Simulation summary

Calculations on interstitial H in amorphous InGaZnO4 (cooled at 270 K/ps) (168-atom sample no. 2, Fermi level at the conduction band minimum, against ½H2) with hybrid DFT (HSE06) (remark: a learned potential made the glass; not checked against measurements) yield an E_f at the most stable site (q = +1) of -1.16 eV and a formation energy at the energetically preferred site for net charge -1, taking only the hydride form for the -1 state of 0.52 eV.

With hybrid DFT (HSE06), we obtain for V_O defect in amorphous Ga-Zn oxide, Ga/Zn = 1/2 (simulation cell of 156 atoms, sample ID 5, Fermi level at the conduction band bottom, energies vs. ½O2) (remark: a learned potential made the glass; not checked against measurements) an E_f at the most stable site (q = +2) of 3.26 eV and an E_f at the most stable site (q = 0) of 2.91 eV.

With HISS, we obtain for interstitial H in amorphous In-Ga-Zn oxide (In:Ga:Zn = 3:2:1) (174-atom sample no. 3, Fermi level at the conduction band minimum, against ½H2) (remark: a learned potential made the glass; not checked against measurements; includes a lasting rearrangement of the glass) a minimum formation energy across sites in the -1 charge state (O–H configuration with two electrons trapped nearby) of 0.53 eV.

Calculations on an O vacancy in amorphous Ga-Zn oxide (Ga:Zn = 2:1) (168-atom sample no. 5, Fermi level at the conduction band minimum, against ½O2) with DFT (r2SCAN) (remark: a learned potential made the glass; not checked against measurements) yield an E_f at the most stable site (q = +2) of 3.08 eV.

With hybrid DFT (HSE06), we obtain for amorphous indium gallium zinc oxide (In:Ga:Zn = 1:3:2 in atomic ratio) with interstitial hydrogen (simulation cell of 168 atoms, sample ID 6, Fermi level at the conduction band bottom, energies vs. ½H2) (remark: a learned potential made the glass; not checked against measurements) an E_f at the most stable site (q = +1) of -0.51 eV, a formation energy at the energetically preferred site for net charge -1, taking only the hydride form for the -1 state of 0.42 eV and a minimum formation energy across sites in the -1 charge state (O–H configuration with two electrons trapped nearby) of 0.10 eV.

With HISS, we obtain for oxygen vacancy in amorphous indium–gallium–zinc oxide (In:Ga:Zn atomic ratio 1:1:4) (averaged across samples, EF at the CBM, relative to half the O2 energy) (remark: a learned potential made the glass; not checked against measurements) an E_f at the most stable site (q = +2) of 3.04 eV and an E_f at the most stable site (q = 0) of 2.86 eV.

With HISS, we obtain for an O vacancy in amorphous In-Ga oxide (In:Ga = 2:1) (mean over samples, Fermi level at the conduction band minimum, against ½O2) (remark: a learned potential made the glass; not checked against measurements) an E_f at the most stable site (q = +2) of 2.09 eV and an E_f at the most stable site (q = 0) of 2.70 eV.

Calculations on amorphous indium gallium zinc oxide (In:Ga:Zn = 2:3:1 in atomic ratio) with interstitial hydrogen (simulation cell of 174 atoms, sample ID 5, Fermi level at the conduction band bottom, energies vs. ½H2) with DFT (r2SCAN) (remark: a learned potential made the glass; not checked against measurements) yield an E_f at the most stable site (q = +1) of -1.31 eV and a formation energy at the energetically preferred site for net charge -1, taking only the hydride form for the -1 state of 0.82 eV.